Simulation summary

[rMS-RPBEl] CaP3, slab cut parallel to the (110) plane, about 11 Å thick: work function = 3.76 eV
[r²SCAN+SOC] Ti8Ta6Al (10-11) (R-3), 11.8 Å film: work function = 3.53 eV
[HSE] NiCuAl2 (1 1 0) (Fm-3m), 4.1 Å film: work function = 4.78 eV
[PBEsol+SOC] RhPdNiAl (1 1 0) (F-43m), 6.3 Å film: work function = 4.94 eV
[rev-vdW-DF2] Ta10Nb (C2/m), (001) surface, 21.3 Å film: work function = 3.99 eV
[r²SCAN+D3(BJ)] HfZrNbS6 (P312), ultrathin sheet, 2 layers: work function = 5.47 eV
[optPBE-vdW] HfTiNi2, (11-20) film, about 8 Å thick (on the ordered crystal's own axes): work function = 4.06 eV
[r²SCAN] LaRuSn3 (I4mm), (100) surface, 4.7 Å film: work function = 3.95 eV
[DFT-LDA] MnGaSi (I4/mmm), (001) surface, 9.2 Å film: work function = 3.81 eV
[r²SCAN+D3(BJ)-ATM+SOC] SrAu3Si2 (1 0 0) (C2/m), 7.3 Å film: work function = 3.41 eV
[SOGGA] Ti2Ta2Zn (0 0 1) (Fmmm), 11.0 Å film: work function = 4.91 eV
[r²SCAN] Zr5VRu4 (1 0 1) (P4/mmm), 12.7 Å film: work function = 3.65 eV
[WC] ScAl2 (11-20) (P6/mmm), 11.1 Å film: work function = 4.28 eV
[HSE] NbIr, slab cut parallel to the (101) plane, about 9 Å thick: work function = 4.65 eV
[r²SCAN+rVV10] TaNiP (0 1 0) (Pnma), 7.1 Å film: work function = 4.60 eV
[optB88-vdW] YAuAgAl (1 1 0) (F-43m), 7.1 Å film: work function = 3.44 eV
[r²SCAN] ScIrO4 (0 0 1) (P21/c), 10.6 Å film: work function = 5.67 eV
[GGA-PBEsol] Cr2AlC (11-20) (R3m), 5.6 Å film: work function = 4.20 eV
[BLYP] WMo2Al8 (1 0 0) (C2/m), 9.0 Å film: work function = 3.44 eV
[HSE] Zr2W2C3 (11-20) (R-3m), 4.7 Å film: work function = 3.46 eV
[HSE] ZrNi2Si2 (1 0 0) (I4/mmm), 11.2 Å film: work function = 4.60 eV
[r²SCAN-L] BaFeSi3, slab cut parallel to the (100) plane, about 8 Å thick (on the ordered crystal's own axes), with Cu for the outermost Fe: work function = 3.19 eV
[GGA-PBEsol] La6GaSn2, slab cut parallel to the (10-10) plane, about 7 Å thick (on the ordered crystal's own axes): work function = 2.88 eV
[HSE03] URh2Ge2 (1 0 0) (P4/nmm), 4.1 Å film (remark: not the ground state; doubtful): work function = 3.75 eV